Simulation summary

Within GW (G0W0 from r2SCAN), cubic MgTiIrAl in F-43m is found to have a computed minimum direct band gap of 1.54 eV, a quasiparticle weight at the valence band maximum of 0.74, a CBM quasiparticle weight Z of 0.70, a computed band gap including spin-orbit coupling of 1.22 eV and a computed minimum direct band gap with spin-orbit coupling of 1.47 eV.